Simulation summary

DFT (r2SCAN) predicts that In$_2$Ag$_3$Mg$_3$ (space group Pmmn, orthorhombic) has a colour CIELAB (L*) of 90, a colour CIELAB (a*) of -1, a colour CIELAB (b*) of -2 and a colour CIELAB (C*) of 2.
DFT (r2SCAN) gives SrCa2Ge6 (space group P6/mmm) a colour CIELAB (L*) of 76, a colour CIELAB (a*) of -2, a colour CIELAB (b*) of -2 and a colour CIELAB (C*) of 2.
DFT (r2SCAN) predicts that InZn$_3$Pd$_4$Ba$_2$ (space group P$\bar{4}$m2, tetragonal) has a colour CIELAB (L*) of 82, a colour CIELAB (a*) of -2, a colour CIELAB (b*) of 11 and a colour CIELAB (C*) of 11.
DFT (r2SCAN) predicts that Ru$_3$ZrSc$_2$ (space group P$\bar{3}$m1, trigonal) has a colour CIELAB (L*) of 74, a colour CIELAB (a*) of -2, a colour CIELAB (b*) of 4 and a colour CIELAB (C*) of 5.
DFT (r2SCAN) gives InZn$_2$Ba$_2$ (space group C2/m, monoclinic) a colour CIELAB (L*) of 77, a colour CIELAB (a*) of -1, a colour CIELAB (b*) of -1 and a colour CIELAB (C*) of 1.
DFT (r2SCAN) predicts that AlMn$_2$Ti$_3$ (space group P4/mmm, tetragonal) has a colour CIELAB (L*) of 82, a colour CIELAB (a*) of -1, a colour CIELAB (b*) of 0.00 and a colour CIELAB (C*) of 1.
DFT (r2SCAN) predicts that Pt6ZnGa (space group P4/mmm) has a colour CIELAB (L*) of 83, a colour CIELAB (a*) of -4, a colour CIELAB (b*) of -1 and a colour CIELAB (C*) of 5.
DFT (r2SCAN) predicts that Ir$_4$WTa$_3$ (space group Pmmm, orthorhombic) has a colour CIELAB (L*) of 76, a colour CIELAB (a*) of -1, a colour CIELAB (b*) of -7 and a colour CIELAB (C*) of 7.
DFT (r2SCAN) predicts that PtSc$_6$P$_2$S$_3$ (space group C2/m, monoclinic) has a colour CIELAB (L*) of 60, a colour CIELAB (a*) of 6, a colour CIELAB (b*) of -7 and a colour CIELAB (C*) of 9.
r²SCAN+rVV10 predicts that Si$_2$Se (space group Cmcm, orthorhombic) has a colour CIELAB (L*) of 63, a colour CIELAB (a*) of 0.00, a colour CIELAB (b*) of -1 and a colour CIELAB (C*) of 1.
r²SCAN+rVV10 predicts that TaWTe4 (space group Pmn21) has a colour CIELAB (L*) of 66, a colour CIELAB (a*) of 2, a colour CIELAB (b*) of -2 and a colour CIELAB (C*) of 3.
DFT (r2SCAN) gives Zr2NiAl5 (space group Pbam) a colour CIELAB (L*) of 76, a colour CIELAB (a*) of 1, a colour CIELAB (b*) of 1 and a colour CIELAB (C*) of 1.
DFT (r2SCAN) gives NbTi$_8$ (space group I4/mmm, tetragonal) a colour CIELAB (L*) of 77, a colour CIELAB (a*) of 2, a colour CIELAB (b*) of 1 and a colour CIELAB (C*) of 3.
DFT (r2SCAN) predicts that NiPt3 (space group C2/m) has a colour CIELAB (L*) of 88, a colour CIELAB (a*) of 0.00, a colour CIELAB (b*) of 3 and a colour CIELAB (C*) of 3.
DFT (r2SCAN) predicts that Hg$_2$La (space group P6/mmm, hexagonal) has a colour CIELAB (L*) of 81, a colour CIELAB (a*) of 3, a colour CIELAB (b*) of 14 and a colour CIELAB (C*) of 14.
DFT (r2SCAN) gives Al$_2$CoHf (space group Cmcm, orthorhombic) a colour CIELAB (L*) of 78, a colour CIELAB (a*) of 1, a colour CIELAB (b*) of 2 and a colour CIELAB (C*) of 2.
DFT (r2SCAN) gives Ba4Ir3Ag (space group Pm) a colour CIELAB (L*) of 73, a colour CIELAB (a*) of -1, a colour CIELAB (b*) of -2 and a colour CIELAB (C*) of 2.
DFT (r2SCAN) predicts that Pt$_4$RhMo (space group C2/m, monoclinic) has a colour CIELAB (L*) of 87, a colour CIELAB (a*) of -1, a colour CIELAB (b*) of 1 and a colour CIELAB (C*) of 1.
DFT (r2SCAN) gives Cu$_2$MgLa$_8$ (space group C2/m, monoclinic) a colour CIELAB (L*) of 86, a colour CIELAB (a*) of -2, a colour CIELAB (b*) of 5 and a colour CIELAB (C*) of 5.
DFT (r2SCAN) predicts that AlZnRh$_2$ (space group Pmma, orthorhombic) has a colour CIELAB (L*) of 76, a colour CIELAB (a*) of 0.00, a colour CIELAB (b*) of 1 and a colour CIELAB (C*) of 1.
DFT (r2SCAN) predicts that Zn$_4$Cu$_3$Pt (space group Pmma, orthorhombic) has a colour CIELAB (L*) of 88, a colour CIELAB (a*) of 0.00, a colour CIELAB (b*) of 16 and a colour CIELAB (C*) of 16.
DFT (r2SCAN) predicts that Sn$_2$Sr$_6$Ge (space group P$\bar{6}$2m, hexagonal) has a colour CIELAB (L*) of 77, a colour CIELAB (a*) of -5, a colour CIELAB (b*) of 12 and a colour CIELAB (C*) of 13.
DFT (r2SCAN) gives Ga$_2$La$_2$Ge (space group C2/m, monoclinic) a colour CIELAB (L*) of 75, a colour CIELAB (a*) of 1, a colour CIELAB (b*) of 1 and a colour CIELAB (C*) of 1.
DFT (r2SCAN) gives Pd$_3$Ag$_3$Se$_8$ (space group R$\bar{3}$m, rhombohedral) a colour CIELAB (L*) of 76, a colour CIELAB (a*) of 0.00, a colour CIELAB (b*) of 0.00 and a colour CIELAB (C*) of 0.00.
r²SCAN+U gives Co$_2$NdBaO$_5$ (space group P4/mmm, tetragonal) a colour CIELAB (L*) of 44, a colour CIELAB (a*) of -6, a colour CIELAB (b*) of -1 and a colour CIELAB (C*) of 6.
DFT (r2SCAN) predicts that HfAgGa2 (space group P4/mmm) has a colour CIELAB (L*) of 79, a colour CIELAB (a*) of -1, a colour CIELAB (b*) of 0.00 and a colour CIELAB (C*) of 1.
DFT (r2SCAN) predicts that Pt6AgAuB2 (space group P6/mmm) has a colour CIELAB (L*) of 81, a colour CIELAB (a*) of 3, a colour CIELAB (b*) of 3 and a colour CIELAB (C*) of 4.
DFT (r2SCAN) gives Al$_9$Pd$_2$Y (space group I4$_1$/amd, tetragonal) a colour CIELAB (L*) of 85, a colour CIELAB (a*) of 2, a colour CIELAB (b*) of 0.00 and a colour CIELAB (C*) of 2.
DFT (r2SCAN) gives In$_3$AuCa (space group P2$_1$/m, monoclinic) a colour CIELAB (L*) of 84, a colour CIELAB (a*) of 1, a colour CIELAB (b*) of -1 and a colour CIELAB (C*) of 2.
DFT (r2SCAN) gives Sn$_4$CuRh$_3$Ca$_2$ (space group P$\bar{4}$m2, tetragonal) a colour CIELAB (L*) of 79, a colour CIELAB (a*) of 0.00, a colour CIELAB (b*) of 12 and a colour CIELAB (C*) of 12.
DFT (r2SCAN) predicts that IrNiGe$_2$ (space group Pmn2$_1$, orthorhombic) has a colour CIELAB (L*) of 77, a colour CIELAB (a*) of 2, a colour CIELAB (b*) of 4 and a colour CIELAB (C*) of 4.
DFT (r2SCAN) gives Zn$_3$La$_2$ (space group Fdd2, orthorhombic) a colour CIELAB (L*) of 85, a colour CIELAB (a*) of -2, a colour CIELAB (b*) of 4 and a colour CIELAB (C*) of 4.